Task: estimate the rev-vdW-DF2 result for CH3CHCH2* → CH2CHCH2* + H* on Mo(110) (remark: not checked against measurements).
Answer: ΔE_r (each adsorbed species calculated separately) -0.69 eV

Q: What does rev-vdW-DF2//r²SCAN+rVV10 give for the reaction SiHCl* → Si* + HCl(g) (elimination from an adsorbed fragment; the group's Cl leaves with one of its own H atoms) bridging the two atoms of one dimer (Si and Si) on otherwise bare Si(001)-(2×1) (slab model with a 2.36 nm² lateral cell) (remark: not checked against measurements)?
A: The reaction energy to the separated products is 2.29 eV.

Task: estimate the optB88-vdW//rev-vdW-DF2 result for CH3O* → HCHO* + H* on Ir(111) (remark: not checked against measurements).
Answer: ΔE_r (each adsorbed species calculated separately) -0.31 eV

Q: What does rev-vdW-DF2 give for the reaction Al(CH3CH(CH2)CH3)(N(CH3)2)* → Al(N(CH3)2)* + CH3CH(CH2)CH3* on Al-terminated Al3Ti(110) (remark: this method puts whole depositions too far uphill)?
A: The ΔE_r (each adsorbed species calculated separately) is 0.94 eV.

Q: What does rev-vdW-DF2//r²SCAN+rVV10 give for the reaction [C4H9O3P]H* + Hf(OtBu)4 → [C4H9O3P]Hf(OtBu)3* + tBuOH (Hf(OtBu)4 = tetrakis(tert-butoxo)hafnium) at a full inhibitor layer of butylphosphonic acid (bound by BuPO3H2 + OH* → PC4H10O3* + H2O; 3.4 per nm²), less one molecule per cell, on OH-terminated amorphous SiO2 (4.1 OH nm⁻²) (1.45 nm² of surface per supercell) (remark: not checked against measurements; a chelated product may be lower; one patch of a glass that a learned potential made; the slab has a lower form)?
A: The reaction energy with the products still adsorbed, referenced to the separated reactants is -1.72 eV and the overall reaction energy, separated reactants to separated products is -1.09 eV.

Q: What does rev-vdW-DF2//r²SCAN+rVV10 give for the reaction O-H* + HfCl4 → O-HfCl3* + HCl at a full inhibitor layer of (dimethylamino)trimethylsilane (bound by SiMe3(NMe2) + H* → SiC3H9* + C2H7N; 2.5 per nm²) on a-Si2N2O (NH2: 1.7 nm⁻², OH: 3.4 nm⁻², NH: 3.4 nm⁻²) (1.18 nm² of surface per supercell) (remark: not checked against measurements; its edge-sharing tetrahedra may be unusually reactive; one patch of a glass that a learned potential made; the slab has a lower form)?
A: The overall reaction energy, separated reactants to separated products is 1.24 eV.

Q: What does rev-vdW-DF2//r²SCAN+rVV10 give for the reaction SiH2(g) + H* → SiH3* (insertion in a surface bond) at a surface Ge atom on Ge(110) surface with H termination (slab model with a 1.36 nm² lateral cell) (remark: not checked against measurements; a structure isn't fully relaxed)?
A: The energy of reaction, from isolated reactants to product is -2.79 eV.

Task: estimate the optB88-vdW//rev-vdW-DF2 result for the reaction HCl* + O* → OH* + Cl* on Si-terminated MnP-type RhSi(011) (axes b < a < c) (remark: not checked against measurements).
Answer: ΔE_r (each adsorbed species calculated separately) -2.37 eV

Task: estimate the optB88-vdW//rev-vdW-DF2 result for the reaction CCCCC* → CCC* + C2* on Si-terminated CoSi2(111) (remark: not checked against measurements; the surface itself rearranges).
Answer: ΔE_r (each adsorbed species calculated separately) 0.85 eV

Task: estimate the rev-vdW-DF2//r²SCAN+rVV10 result for the reaction aniline → C6H7N* (in which its C bonds to the surface's O) on ruthenium (0001) surface with an ordered (2×2) oxygen adlayer in hcp hollows at 1/4 monolayer coverage (1.01 nm² of surface per supercell) (remark: not checked against measurements).
Answer: adsorbed-product state energy with respect to the isolated reactants (with annealing of the surface) -1.53 eV

Task: estimate the r²SCAN+rVV10//rev-vdW-DF2 result for the surface reaction HCHO(a) → HCO(a) + H(a) on the Si termination of hexagonal MoSi2(10-11) (remark: not checked against measurements).
Answer: ΔE_r (each adsorbed species calculated separately) 0.15 eV

Q: What does optB88-vdW//rev-vdW-DF2 give for the reaction MoCl2* + H* → MoCl* + HCl* on Si-terminated Mo3Si(110) (remark: this method puts whole depositions too far uphill)?
A: The ΔE_r (each adsorbed species calculated separately) is 1.04 eV.

Q: What does ωB97M-V//r²SCAN+rVV10 with a CCSD(T) cluster correction give for the reaction OH* + aniline → NHPh* + H2O on β-Si3N4(0001) surface with OH and NH densities of 6.0 and 6.0 nm⁻², respectively (1.50 nm² of surface per supercell) (remark: not checked against measurements; the slab has a lower form)?
A: The reaction energy with the products still adsorbed, referenced to the separated reactants is 0.17 eV, the overall reaction energy, separated reactants to separated products is 0.64 eV and the energy required to desorb the gaseous product is 0.47 eV.

Task: estimate the optB88-vdW//rev-vdW-DF2 result for the reaction CHCCHCHC* → CCHCHC* + CH* on W(110) (remark: not checked against measurements).
Answer: ΔE_r (each adsorbed species calculated separately) -0.33 eV

Task: estimate the optB88-vdW//rev-vdW-DF2 result for cleavage of iodine from surface-bound AlBrI2, with AlBrI and I both staying adsorbed, on Al3Ta(110) terminated by aluminum (remark: this method puts whole depositions too far uphill).
Answer: ΔE_r (each adsorbed species calculated separately) 0.27 eV

Q: What does r²SCAN+rVV10 give for the reaction SiCl2* → SiCl* + Cl* (decomposition of an adsorbed fragment; the group's Cl moves to a surface Ge atom that is bonded to its site) bridging neighbouring atoms of two dimers in one row (Si and Si) on otherwise clean Si0.5Ge0.5(001)-(2×1) strained to the Si lattice constant (−2.0%) (slab model with a 2.36 nm² lateral cell) (remark: not checked against measurements; one random arrangement of the alloy; the reference surface relaxed to a lower form)?
A: The reaction energy (negative = exothermic) is 0.17 eV.